Calculated properties

r2SCAN+rVV10 run on 6-layer WSe2 film with stacking AbA BcB AbA CaC BcB CaC, lettered from the bottom, sites lettered from the bottom, anions in capitals (remark: not checked against measurements) finished: calculated band gap = 1.19 eV
r2SCAN+rVV10 run on AlN:Be,Zr (12.5 and 12.5 cat%, respectively), layered hexagonal structure with the layers fixed flat, stress-free, one quasi-random Al36Be6Zr6N48 cell (remark: the same calculation in HSE06 missed its lab check) finished: calculated band gap (counting any defect levels) = 1.46 eV
HSE06 on r2SCAN+rVV10 geometries run on orthorhombic antipolar HfO2 (space group No. 61, Pbca) containing scandium on 9.38% and vanadium on 9.38% of its cation sites, stress-free, one quasi-random Hf26Sc3V3O64 cell (remark: not checked against measurements) finished: calculated band gap (counting any defect levels) = 3.10 eV
HSE06 run on polar orthorhombic (Pca2_1) Hf0.5Zr0.5O2, Sr on 3.12% of cation sites, compensating O vacancies on 1.56% of O sites, uncompensated O vacancies on 1.56% of O sites, stress-free, one quasi-random Zr16Hf15SrO62 cell (remark: not checked against measurements) finished: calculated band gap (counting any defect levels) = 2.30 eV
HSE06 on r2SCAN+rVV10 geometries run on polar orthorhombic (Pca21) ZrO2 with Mg on 3.12% of the cation sites and W on 3.12% of the cation sites, stress-free, one quasi-random Zr30MgWO64 cell, uniform polarization reversal with oxygen crossing the cation planes, through Pbcm finished: calculated band gap (at the transition state) = 3.80 eV
HSE06 on r2SCAN+rVV10 geometries run on planar-constrained hexagonal h-Al0.75Sc0.25N doped with Zr on 6.25% of cation sites and charge-balanced by 2.08% cation vacancies, clamped to the wurtzite phase's (0001) plane at +2% biaxial strain, one quasi-random Al32Sc12Zr3N48 cell (remark: this method missed its lab check) finished: calculated band gap (counting any defect levels) = 2.69 eV
HSE06 on r2SCAN+rVV10 geometries run on antipolar Pbca phase of HfO2 with Ba substituted on 6.25% of the cation sites and 3.12% of the O sites vacant for charge compensation, clamped to the polar phase's (001) plane at -2% biaxial strain, in its own lowest orientation, one quasi-random Hf30Ba2O62 cell (remark: not checked against measurements) finished: calculated band gap (counting any defect levels) = 5.73 eV
HSE06 on r2SCAN+rVV10 geometries run on polar orthorhombic HfO2 (space group 29) with a cation-site Sn fraction of 6.25%, (111) film at -2% biaxial strain, one quasi-random Hf30Sn2O64 cell, lowest unconstrained path found for polarization reversal in 32 formula units finished: calculated band gap (at the transition state) = 5.71 eV
LDA run on layered hexagonal (held flat) AlN with Be on 4.17% of the cation sites and Sn on 4.17% of the cation sites, stress-free, one quasi-random Al44Be2Sn2N48 cell (remark: the same calculation in HSE06 missed its lab check) finished: calculated band gap (counting any defect levels) = 2.88 eV
HSE06 on r2SCAN+rVV10 geometries run on wz-ZnO alloyed with Se at an anion fraction of 2.08%, stress-free, Zn48O47Se cell (remark: this method missed its lab check) finished: calculated band gap (counting any defect levels) = 2.21 eV
HSE06 on r2SCAN+rVV10 geometries run on Hf0.25Zr0.75O2:Sc (Pca2₁, 6.25% cation-site substitution, 1.56% of O sites vacant for charge balance), stress-free, one quasi-random Zr23Hf7Sc2O63 cell, uniform polarization reversal with the polar and spacer layers swapping roles finished: calculated band gap (at the transition state) = 5.46 eV
PBEsol run on zinc blende GaN with As on 2.08% of the anion sites, stress-free, Ga48N47As cell (remark: the same calculation in HSE06 missed its lab check) finished: calculated band gap (counting any defect levels) = 1.38 eV
HSE06 on r2SCAN+rVV10 geometries run on wz-GaN:Be,Zr with 16.7% Be and 16.7% Zr as percentages of all cation sites, stress-free, one quasi-random Ga32Be8Zr8N48 cell (remark: this method missed its lab check) finished: calculated band gap (counting any defect levels) = 3.26 eV
r2SCAN run on orthorhombic antipolar ZrO2 (space group No. 61, Pbca) containing aluminum on 12.5% and molybdenum on 6.25% of its cation sites, stress-free, one quasi-random Zr26Al4Mo2O64 cell (remark: not checked against measurements) finished: calculated band gap (counting any defect levels) = 2.26 eV
HSE06 run on tetragonal (P42/nmc) HfO2 with Ho on 6.25% of the cation sites and compensating vacancies on 1.56% of the O sites, stress-free, one quasi-random Hf30Ho2O63 cell (remark: not checked against measurements; the tetragonal cell is distorted, and is tetragonal only on average; 4f levels left out) finished: calculated band gap (counting any defect levels) = 6.06 eV
HSE06 on r2SCAN+rVV10 geometries run on bilayer of GaSe-type GaInS2 (S-Ga-In-S from the bottom) on PtSe2 in AbC AccA stacking, sites lettered from the bottom, anions in capitals, strained to a common lattice (remark: not checked against measurements) finished: calculated band gap = 1.96 eV